First-principles data

r²SCAN+rVV10 with HSE06 band edges run on CuInSe2 (110) (I-42d) deposited on NaTmS2 (10-14) (R-3m) (remark: 4f levels left out) finished: valence offset (film less substrate) = 1.39 eV, conduction offset (film less substrate) = -1.03 eV
DFT-HSE06 run on Er3Si5(11-21)/Si(001) contact (remark: an idealized interface; the same calculation in r2SCAN failed its lab check) finished: electron barrier = 0.77 eV, hole barrier = 0.38 eV
DFT-r2SCAN run on S_Ge or S_Si substitutional defect at the NiSi0.5Ge0.5(010)/Si0.5Ge0.5(001) interface, 1.62×10¹⁴ cm⁻² (remark: a lone dopant may differ; an idealized interface; this method failed its lab check) finished: energy relative to the main interface site (in place of Ge, in the interior of Si0.5Ge0.5) = 1.56 eV, energy relative to the main interface site (in place of Si, in the interior of Si0.5Ge0.5) = 1.74 eV, energy relative to the main interface site (as an interstitial, in the interior of Si0.5Ge0.5) = 1.80 eV, energy relative to the main interface site (in place of Ge, in the seventh atomic layer of Si0.5Ge0.5) = 1.48 eV, energy relative to the main interface site (in place of Ge, in the third atomic layer of Si0.5Ge0.5) = 1.01 eV, energy relative to the main interface site (in place of Ge, in the first atomic layer of Si0.5Ge0.5) = 0.19 eV
r²SCAN+rVV10 run on Au2O3 (010) (Fdd2) on a Gd3GaO6 (110) (Cmc2_1) substrate finished: work of separation = 1.97 J/m², shortest distance across = 1.98 Å, interface dipole = 1.64 eV
DFT-r2SCAN run on crystalline CdZr on amorphous HfO2 (remark: a learned potential made the glass; this method failed its lab check) finished: effective work function = 3.529 eV
r²SCAN+rVV10 with HSE06 band edges run on W (110) (Im-3m)/SnS2 (0001) (P-3m1) interface (remark: this method failed a lab check: a barrier's change between two metals on one substrate) finished: electron barrier = 0.75 eV, hole barrier = 1.53 eV
r²SCAN+rVV10 with HSE06 band edges run on YAg (100) (Pm-3m)/V2O5 (001) (P2_1/m) interface (remark: this method failed a lab check: a barrier's change between two metals on one substrate) finished: electron barrier = 0.21 eV, hole barrier = 2.62 eV
r²SCAN with HSE06 band edges run on HfIr3 deposited on GaN (0001) (remark: this method failed its lab check) finished: electron barrier = 1.01 eV, hole barrier = 2.14 eV
r²SCAN with HSE06 band edges run on Na deposited on β-Ga2O3 (001) (remark: this method failed its lab check) finished: electron barrier = 0.94 eV, hole barrier = 3.24 eV
HSE06 + spin-orbit coupling run on GaAsP (P fraction 0.375)/SiGe (Ge fraction 0.90625) heterostructure, strained to Ge (110) (remark: this method failed a lab check: barrier for electrons) finished: electron barrier from the first layer into the second = -0.154 eV
r²SCAN+rVV10 run on Ir (001) deposited on GaN (10−10) (remark: this method failed its lab check) finished: work of separation = 3.09 J/m², work of adhesion (at most twice the metal's surface energy) = 3.09 J/m², contact angle = 98 degrees
r²SCAN+rVV10 with HSE06 band edges run on MoTe2 (0001) (P6_3/mmc) deposited on MgPdF6 (0001) (R-3) finished: valence offset (film less substrate) = 3.19 eV, conduction offset (film less substrate) = 0.16 eV